- an extra In atom in amorphous Ni55W45, relaxed from the largest voids, mean over sites: r²SCAN (remark: not checked against measurements; a learned potential made the glass) solution energy relative to bulk In 0.65 eV
- hexagonal La2O3, C incorporated on the La sublattice, net magnetization 3 μB (q = +4), 2 μB (q = +3), metastable geometry for q = +3: r²SCAN (remark: it has rearranged away from the named sites; the same atoms are lower as another defect; the spin is unsure; one charge would lose its carrier to a band) mass-weighted displacement ΔQ between charge states +4 and +3 2.53 amu^½ Å, ΔR_max between charge states +4 and +3 0.10 Å
- rutile SnO2 in P42/mnm, Rh on Sn's site, net spin 2 μB at charge +1 and 1 μB at charge 0: HISS (remark: such barriers missed their lab check, and real ones can be far lower) classical electron capture barrier at charge +1 from the configuration coordinate diagram 1.63 eV, Marcus barrier for electron capture in charge state +1 1.71 eV, classical hole trapping barrier from configuration-coordinate potential energy curves, defect charge 0 before capture 0.07 eV, Marcus barrier for hole capture in charge state 0 0.06 eV
- the reactant complex of the gas-phase ligand exchange InCl3 + Ga(CH3)3 → In(CH3)Cl2 + Ga(CH3)2Cl, singlet: ωB97X-D3(BJ) indium–chlorine distance for the bond that the reaction cleaves 2.31 Å, MBO of the In–Cl bond that breaks in the reaction 1.00, gallium–carbon distance for the bond that the reaction cleaves 2.02 Å, MBO of the Ga–C bond that breaks in the reaction 0.87, indium–carbon distance for the bond that the reaction forms 2.54 Å, indium-carbon bond order from Mayer analysis for the bond that the reaction forms 0.39
- isolated slab of 6 cation layers cleaved from bulk rutile TiO2 (P42/mnm) along the (110) plane, 1 Be_Ti and 1 V_O in a bare 2×1 cell of 38 Å², dopants in the first subsurface cation layer: r2SCAN+rVV10 (remark: not checked against measurements) average bond-vector change from doping in cation layer 1, counting from the doped side 0.07 Å, average bond-vector change from doping in cation layer 2, counting from the doped side 0.65 Å, average bond-vector change from doping in cation layer 3, counting from the doped side 0.04 Å, average bond-vector change from doping in cation layer 4, counting from the doped side 0.01 Å, average bond-vector change from doping in cation layer 5, counting from the doped side 0.01 Å, average bond-vector change from doping in cation layer 6, counting from the doped side 0.00 Å
- hydroxylated MgO(111), with 13.1 bridging OH per nm², after adsorbing 1.1 HCl per nm², removal of one surface atom as H2O(g), 0.92 nm² cell: HSE06//r2SCAN+rVV10 (remark: not checked against measurements; an upper bound) energy cost of removal at the easiest site found, with any ligands abstracted from the surface 0.51 eV
- V_O complex with 2 N replacing 2 neighboring O, near the a-HfO2/a-Al2O3 interface, a-Al2O3 side of interface 1, d = 0.1 Å: HSE (remark: one site in one model; the defect moves or rebonds away from this site) net magnetic moment (spin only) in charge state -2 0.00 Bohr magnetons
- non-crystalline In-Zn oxide of metal composition In:Zn = 2:1, O atom (bonded to 3 In and 1 Zn; 3.45 Å from the defect) at an O vacancy (charge +2; the missing O was bonded to 4 In and 1 Zn; nearest metals Zn at 2.3 Å, In at 2.4 Å, In at 2.4 Å, In at 2.5 Å and In at 2.8 Å): r²SCAN (remark: such values missed their lab check; a learned potential made the glass; includes a lasting rearrangement of the glass) oxygen-17 quadrupolar coupling C_Q 5.34 MHz, electric-field-gradient (EFG) asymmetry η 0.30
- non-crystalline In-Ga oxide of metal composition In:Ga = 1:5, O atom (bonded to 3 Ga; 2.80 Å from the defect) at an O vacancy (charge +2; the missing O was bonded to 1 In and 2 Ga; nearest metals Ga at 2.2 Å, In at 2.3 Å, Ga at 2.7 Å, Ga at 2.9 Å and Ga at 3.3 Å): r²SCAN (remark: not checked against measurements; a learned potential made the glass; without the cell's charged background, about 0.2 eV higher per unit of positive charge; with the core hole its sign may differ) initial-state contribution to the O 1s binding energy shift from the average over O atoms in the defect-free film 0.85 eV, O 1s BE shift (initial state only, same atom, defective minus pristine) 0.18 eV
- F-terminated monoclinic HfO2(001) (7.6 bridging F/nm²), O atom (bonded to Ru, and to Hf of the surface) of intact adsorbed RuO4, adsorption density 0.95 nm⁻²: r2SCAN+rVV10 (remark: one of several forms of this termination; the surface is metastable, as it has a lower form) bonded O–Ru distance 1.71 Å, d(O–Hf_surf) 2.30 Å, vertical offset Δz from the highest non-H atom of the pre-adsorption surface 0.9 Å
- amorphous InGaZnO_x (In/Ga/Zn molar ratio 4/2/3), O atom (neighbours Zn at 1.96 Å (which has 3 O), Zn at 2.00 Å (4 O), In at 2.16 Å (5 O), In at 2.20 Å (4 O); 2.58 Å from the defect) at an O vacancy (charge 0; the missing O was bonded to 2 In and 1 Zn; nearest metals In at 1.8 Å, Zn at 2.0 Å, In at 2.1 Å, In at 3.5 Å and Ga at 3.5 Å), broadening of 1 eV, energy axis shifted so the ZnO peak matches experiment: r2SCAN with a full core hole (remark: such values missed their lab check; a learned potential made the glass) oxygen K-edge XAS onset (0.25 Mb cross-section threshold) 531.68 eV, center of gravity of the O K-edge absorption from 528 to 548 eV 538.49 eV, energy of the 1st of 3 peaks in the oxygen K-edge X-ray absorption spectrum 533.4 eV, energy of the 2nd of 3 maxima in the oxygen K-edge X-ray absorption spectrum 535.9 eV, E_peak (O K-edge absorption, peak 3 of 3) 546.9 eV
- clean (110) facet of NiAl, ordered monolayer of the phosphonic acid C6H2F5O3P (R-PO(OH)2 → RPO3H* + ½ H2, R = pentafluorophenyl), surface density 4.33 molecules per nm², 2 in each cell: rev-vdW-DF2 (remark: this kind of calculation missed its lab check; such tilts were far too large) average tail tilt angle from the surface normal 22.5 deg
- reaction Ru(CH2CHCHCH2)(PhEt)* + O* → Ru(cyclo[C(CHCH3)CHCHCHCHCH])(CH2CHCHCH2)* + OH* on Ru(0001) precovered with 5.0 O per nm², 1.59 nm² cell, PhEt: ethylbenzene: harmonic transition-state theory on rev-vdW-DF2 (remark: this method missed its lab check on clean surfaces' barriers; a pose with a barely broken bond is lower; an adsorbed state may be short-lived; may be too fast, as any rise to the separated fragments isn't counted) log10 of the forward reaction rate per site in s⁻¹ at unit coverages and 200 °C 2.9, log10 of the forward reaction rate per site in s⁻¹ at unit coverages and 300 °C 4.6, log10 of the forward reaction rate per site in s⁻¹ at unit coverages and 400 °C 5.8
- dissociation of surface-bound SiH2N(C(CH3)(NCH3))(CH3) into surface-bound SiHN(C(CH3)(NCH3))(CH3) and H on Ni/Si-terminated NiSi(010) (axes b < a < c): harmonic transition-state theory on optB88-vdW//rev-vdW-DF2 (remark: the same calculation in rev-vdW-DF2 missed its lab check on barriers; the surface itself rearranges; the saddle is mainly another motion than the bond's breaking) log10(k1/s⁻¹), forward step, T = 200 °C 12.1, log10(k1/s⁻¹), forward step, T = 300 °C 12.3, log10(k1/s⁻¹), forward step, T = 400 °C 12.5, 300 °C reverse rate constant per site at unit coverages, log10(k/s⁻¹) 9.6
- RuSi in Pm-3m, He migration by the interstitial mechanism: r2SCAN+rVV10 + harmonic transition-state theory on rescaled r2SCAN geometries and vibrations (remark: not checked against measurements; the barrier differs much at the rougher settings that chose the path; most of the impurity would be trapped at vacancies, so a measured diffusivity would be lower) log10 diffusivity (m²/s, T = 100 °C) -14.7, log10 diffusivity (m²/s, T = 400 °C) -11.0, log10 diffusivity (m²/s, T = 800 °C) -9.3, diffusion activation energy Q (from the slope of the Arrhenius plot at 400 °C) 0.61 eV, common logarithm of the diffusion frequency factor D₀ in m²/s at 400 °C -6.4
- monoclinic ZrO2, F-Nb pair (F_O–Nb_Zr), charge 0, spin 1, on the O site with 3 Zr at a mean 2.09 Å, about C1 symmetry, nucleus: Nb with 6 O at 2.09 to 2.28 Å and 1 F at 2.22 Å, part of the defect and with the most spin: r2SCAN on HSE06 geometries integrated spin magnetization in the atom's Voronoi volume 1.437 electrons